DFT results

| formula | space group | functional | remark | result |
|---|---|---|---|---|
| Sr4Sb6O19 | I23 | r2SCAN meta-GGA | signs depend on the cell's orientation | piezoelectric modulus e14 -0.30 C/m2 |
| CaLa3Co2O8 | Cm | r2SCAN+U and HSE06 | signs depend on the cell's orientation | piezoelectric modulus e11 0.33 C/m2; piezoelectric modulus e12 -0.08 C/m2; piezoelectric modulus e13 -0.01 C/m2; piezoelectric modulus e15 0.09 C/m2; piezoelectric modulus e24 -0.14 C/m2; piezoelectric modulus e26 0.13 C/m2 |